Formula & Space group & System & Method & Remark & Defect formation enthalpy ΔH$_{f}$ [eV] \\
\hline
Sr$_{4}$Au$_{3}$Bi & I4/mmm, No. 139 & point defect V$_{Sr}$[0], 32-atom simulation cell, with respect to the elemental phases & r²SCAN & - & 1.79 \\
Ti$_{2}$Al$_{5}$ & I4/mmm, No. 139 & point defect Al$_{Ti}$[0], 35-atom host supercell, Ti-rich regime & WC & doubtful: it includes the strain energy of another functional's geometry & -0.26 \\
YHf$_{2}$Zr$_{3}$N$_{6}$ & P$\bar{1}$, No. 2 & point defect Zr$_{Hf}$[0], 36-atom simulation cell, with respect to the elemental phases & GGA-PBEsol & - & -0.11 \\
CdHg$_{4}$SSe$_{4}$ & Imm2, No. 44 & point defect S$_{i}$[0], 30-atom simulation cell, with respect to the elemental phases & PET-OMAD-S (machine-learned potential) & - & 1.06 \\